DFT results

According to r²SCAN ΔSCF on r²SCAN+rVV10 geometries, an O atom (bonded to C; O-C 1.15 Å; one of 2 alike) of intact adsorbed Co(CO)3(NO) on clean NiAl(110) (surface coverage 1.08 nm⁻²) (remark: its lab check passed, but had no case like this) has an O 1s binding energy (referenced to the Fermi level, calibrated to one measured line) of 532.46 eV. According to scalar-relativistic r²SCAN, the V–Cd pair (neutral atoms, isolated) (energetically lowest electronic state obtained) has a relative energy E_rel of the second-lowest vs. the lowest electronic configuration found at 0.25 Å of 0.78 eV, a relative energy E_rel of the second-lowest vs. the lowest electronic configuration found at 0.35 Å of 0.95 eV, a relative energy E_rel of the second-lowest vs. the lowest electronic configuration found at 0.45 Å of 0.79 eV, a relative energy E_rel of the second-lowest vs. the lowest electronic configuration found at 0.5 Å of 0.62 eV, a relative energy E_rel of the second-lowest vs. the lowest electronic configuration found at 0.6 Å of 0.01 eV and a relative energy E_rel of the second-lowest vs. the lowest electronic configuration found at 0.7 Å of 0.38 eV. At the DFT (r2SCAN) level, a-HfO2/a-SiO2 interface with a nearby oxygen vacancy (1.2 Å into the amorphous HfO2 from interface 1, total charge +2, reaction: H in the O vacancy + H on a nearby anion → the vacancy + H2) (remark: one path at one site in one model; an end point may not be fully relaxed; may include a change elsewhere in the stack; the path dips below its start; the reactants have a lower arrangement; not checked against measurements) shows an Ea,fwd of 0.63 eV and a reaction energy of -0.21 eV. According to HSE06 on r²SCAN+rVV10 geometries, monoclinic P21/c Hf0.5Zr0.5O2 with 6.25% cation-site Ga doping and 1.56% of O sites vacant for charge compensation (epitaxially strained to the (001) plane of the polar phase at 0% biaxial strain, in its own lowest-energy orientation, single Hf15Zr15Ga2O63 SQS) (remark: not checked against measurements) has a calculated band-gap energy (counting any defect levels) of 5.42 eV. According to PBEsol on r²SCAN+rVV10 geometries, wurtzite Ga0.875Sc0.125N, 180° domain wall, (11-20) wall plane (armchair IDB, one random alloy configuration, 240 sites) (remark: not checked against measurements) has a domain wall energy of 312 mJ/m² and a mean Eb for domain wall motion by one step, wall kept flat of 261 mJ/m². At the DFT (r2SCAN) level, a Zn atom (bonded to 4 O; to 5 O without the defect; 2.44 Å from the defect) at an O vacancy holding one H (charge +1; as H on metal; the missing O was bonded to 2 Ga and 1 Zn; nearest metals Ga at 1.9 Å, Zn at 2.4 Å, Ga at 2.9 Å, Ga at 3.0 Å and In at 3.5 Å) in amorphous-phase InGaZnO4 (remark: not checked against measurements; a learned potential made the glass; without the cell's charged background, about 0.2 eV higher per unit of positive charge; with the core hole its sign may differ) shows an initial-state Zn 1s core-level shift (CLS) from the mean Zn binding energy in the defect-free film of 0.53 eV and an initial-state chemical shift of the Zn 1s XPS binding energy from the same atom's defect-free value of 0.56 eV. At the HSE06 ΔSCF on r²SCAN+rVV10 geometries level, a Cl atom (bonded to B) of intact adsorbed BCl3 on α-cristobalite SiO2(101) with 4.9 Q³ silanols/nm² (surface coverage 0.61 nm⁻²) (remark: not checked against measurements) shows an EB(Cl 2p3/2) − EB(Cl 2p3/2, Cl bonded to B in BCl3 gas) of -2.10 eV. According to DD-RSH-CAM, the Zn_i defect in alpha-trisilicon tetranitride (remark: the guest may have taken a host atom's site) has a closest zinc–nitrogen distance, charge state -3 of 1.93 Å and a closest zinc–nitrogen distance, charge state -4 of 1.97 Å. According to r²SCAN+rVV10//rev-vdW-DF2, the reaction Co(Cp)* + H* → Co* + CpH* on Al/Co-terminated CoAl(110) (remark: this method puts whole depositions too far uphill; the energy of spin polarization is rev-vdW-DF2's; the program warned about an electronic state; the slab's lower magnetic state isn't used) has an energy change of the surface reaction, each species adsorbed on its own of 0.94 eV. At the PBEsol on HSE06 geometries level, the Ti_Hf defect in monoclinic HfZrO4 (hafnium zirconate) (Pc) (polar orthorhombic phase, Hf and Zr in alternate (001) planes, charge -1, spin 1/2, about C1 symmetry, nucleus: Zr with 7 O at 2.05 to 2.25 Å, 3.42 Å from the atom with the most spin) (remark: not checked against measurements) shows a CQ(⁹¹Zr) of -16.4 MHz. At the HSE06 (relaxed in HSE06) level, one added water molecule (whole or as two hydroxyls) in amorphous In-Ga oxide (In:Ga = 1:2) (at a site beside a void where it rests at charge 0 as two hydroxyls, with O bonded to Ga at 1.85 Å, Ga at 2.02 Å, and O bonded to Ga at 1.84 Å, Ga at 1.87 Å) (remark: a learned potential made the glass; not checked against measurements, and a related check on crystals missed; one site in one model) shows an energy change on splitting the molecule into two hydroxyl groups of -1.38 eV. At the rev-vdW-DF2 level, the reaction AlH2F* → AlH2* + F* on Mo(110) (remark: this method puts whole depositions too far uphill) shows an energy change of the surface reaction, each species adsorbed on its own of 0.81 eV. According to LC-ωPBE-D3(BJ)/SMD//B3LYP-D4, the aqueous cleavage of the B-O bond of B(OH)2-OPO(OH)2 (a cluster model of borophosphosilicate glass) by HF with H3O⁺ (associative mechanism, 3 additional explicit waters, preformed etchant complex at 1 mol/L) (remark: this method missed its lab check; the change with temperature is unreliable) has a log10 of the per-bond transition state theory rate in s⁻¹ at 80 °C with 1 M preformed etchant complex of 5.9. According to r²SCAN + Boltzmann transport with a constant mean free path, orthorhombic CaPtIn (Pnma) (DFT-r2SCAN optimised structure, b0 < a0 < c0) (remark: this method missed its lab check; so anisotropic that a polycrystal's value can lie far from the mean) has an ordinary RH (B ∥ a, B → 0, 295 K) of 3.27 ×10⁻¹⁰ m³/C, an ordinary Hall effect (OHE) coefficient in a weak b-axis magnetic field at 295 K (negative for electrons) of -3.02 ×10⁻¹⁰ m³/C, an ordinary Hall coefficient R0 in the low-field limit (T = 295 K, H ∥ c, negative for electrons) of 2.55 ×10⁻¹⁰ m³/C and a directionally averaged low-field Hall coefficient R0 at T = 295 K of 0.935 ×10⁻¹⁰ m³/C. According to a collision-limit estimate on CCSD(T)//PBE0-D3(BJ), the gas-phase reaction Ge(NMe2)(OiPr)3 → Ge(NMe2)(OiPr)2 + OiPr (remark: not checked against measurements) has a log10(k∞,max/s⁻¹) at 200 °C of -23.5, a log10(k∞,max/s⁻¹) at 300 °C of -15.8 and a log10(k∞,max/s⁻¹) at 400 °C of -10.3. At the HSE06-D3(BJ)//r²SCAN+rVV10 level, the reaction Mo(NMe2)4 → Mo(NMe2)3* + NMe2* (opening one of the surface's Si-Si bonds; Mo(NMe2)4 = tetrakis(dimethylamido)molybdenum) on Si(100)-2×1:H, with a single H on every dimer atom (lateral cell area: 1.18 nm²) (remark: r2SCAN+rVV10 missed its lab check on barriers; a higher saddle may lie on the way; a structure isn't fully relaxed; an electron probably moves on adsorption; an unconfirmed saddle) shows an activation energy Ea referenced to the adsorbed state of 1.11 eV.